* CuGeSi2Sr2 in Fmmm, (110) facet: r2SCAN surface energy 1.0 J/m2
* BaO6SiTe in P312, (10-11) facet: r2SCAN (remark: may be polar) surface energy 0.9 J/m2
* CuIr2Tb2 in Immm, (011) facet: r2SCAN surface energy 1.6 J/m2
* ThTaC2 in Pnma, (101) surface: r2SCAN surface energy 2.0 J/m2